Computed values

IrKS2 (space group P-3m1, trigonal); PET-OMat-S (machine-learned potential) (remark: without LO-TO splitting); highest zone-center phonon frequency 339 cm-1
Al2GaInN4 (space group Amm2, orthorhombic); MGGAC; calculated band gap 2.40 eV
TaSiGe (space group P4/nmm, tetragonal); PET-OMAD-S (machine-learned potential); shear modulus (Hill average) 91.05 GPa; Young's modulus (Hill average) 229.5 GPa; elastic constant C11 232.9 GPa; elastic constant C12 130.9 GPa; elastic constant C13 101.9 GPa; elastic constant C33 302.0 GPa
Ba6Te2S3Se (space group C2, monoclinic); r²SCAN (remark: without LO-TO splitting); highest zone-center phonon frequency 200 cm-1
KCaI2Br (space group P1), +1% biaxial strain in the (001) plane; evGW0@r2SCAN; calculated smallest direct gap 6.560 eV
RbLiF2 (space group Cmcm); HSE; mean electron effective mass 0.55 m_e
Mg3BeSeTeS2 (space group Cm, monoclinic), +1.6% uniaxial strain along [010]; PBEsol+SOC; calculated band gap 2.31 eV
SnRbSb (space group P3m1, trigonal); GGA-PBEsol; bulk modulus 23 GPa
Ti2N2O (space group I4/mmm, tetragonal); WC (remark: doubtful); mean electron effective mass 0.23 m_e
ZrHfCa2P4 (space group P2/m, monoclinic); PET-OMat-S (machine-learned potential); volume 21.1 Å³/atom
CsYTe2 (space group R3m); r²SCAN; lattice constant a 4.528 Å; lattice constant c 26.99 Å; density 4.957 g/cm³; mean distance to the nearest neighbour 3.289 Å
ZnBeTe2 (space group I-42d, tetragonal); PET-MAD-S 1.6 (machine-learned potential); formation energy -0.54 eV/atom
MAX-phase GaTa2C, +1.2% uniaxial strain along [1-100]; HSE (remark: without LO-TO splitting); highest zone-center phonon frequency 693 cm-1
Hf2LiN3 (space group P-3m1, trigonal); vdW-DF-cx; formation energy -1.73 eV/atom
InLi2Cl3 (space group Immm, orthorhombic); optB86b-vdW; lowest optical phonon at the zone centre (negative if imaginary) 33.55 cm⁻¹
Al5Pt4Ir (space group P4/m, tetragonal); LDA+SOC (remark: doubtful); density of states within about 0.2 eV of the Fermi level 0.324 states/eV per atom